Calculated properties

DFT-PBEsol predicts that In2NSn (space group P6_3/mmc) has a ΔEf of 0.21 eV atom⁻¹. DFT-HSE06 gives MgCdHg2S4 (space group Pmm2) a ΔEf of -0.68 eV atom⁻¹. MS-PBEl predicts that Ge3Se5Sn3Te (space group P4mm) (remark: doubtful: it includes the strain energy of another functional's geometry) has a ΔEf of -0.21 eV atom⁻¹. DFT (LDA) predicts that Ag4SrZn (space group P-6m2) has a ΔEf of -0.19 eV atom⁻¹.